Computed values

free-standing (001) slab of tetragonal (P42/nmc) ZrO2 with 6 cation layers, hkl in the 3.6 × 3.6 × 5.2 Å cell setting, 2 NH3/26 Å² adsorbed on each face / HSE06 on r2SCAN+rVV10 geometries (remark: not checked against measurements; the bare film is only metastable; it may have no barrier to the lower form; sensitive to the arrangement of H; only metastable) / change in ionization potential relative to the bare film (from the bulk VBM, averaged over both surfaces) -3.70 eV
free-standing (101) slab of polar orthorhombic (Pca21) HfO2 with 8 cation layers, c as polar axis, positive polar surface decorated with Cl⁻ and negative one with H⁺, areal density 1 per 36 Å² each / r2SCAN+rVV10 (remark: not checked against measurements; the bare film is only metastable; sensitive to the arrangement of H) / change in ionization potential relative to the bare film (from the bulk VBM, averaged over both surfaces) 0.03 eV